DFT results

- magnesium germanium phosphide (space group No. 122): HISS calculated largest eigenvalue gap in the neighborhood of the Fermi level 2.354 eV, calculated E_LUMO − E_HOMO 2.354 eV; vs experiment: MgGeP2 (sphalerite, F-43m): band gap = 2.0 eV
- Cs2SrMnBr6 (space group No. 164), neutral Br_i defect, 30-atom cell: HSE calculated largest eigenvalue gap in the neighborhood of the Fermi level 2.476 eV, calculated E_LUMO − E_HOMO 0.787 eV, net μ_spin per cell 14 Bohr magnetons, highest spin moment of any atom 4.619 Bohr magnetons
- LiNbO3-type zinc metatitanate, Ge_Ti defect, 1 in 8: GGA-PBEsol calculated largest eigenvalue gap in the neighborhood of the Fermi level 2.694 eV, calculated E_LUMO − E_HOMO 2.694 eV; vs experiment: undoped ZnTiO3 (R-3): band gap = 3.06 eV
- ordered In0.75Ga0.25Se (space group No. 25), Sn_Ga defect, 1 in 4: r²SCAN+D3(BJ) calculated largest eigenvalue gap in the neighborhood of the Fermi level 0.431 eV, calculated E_LUMO − E_HOMO 0.000 eV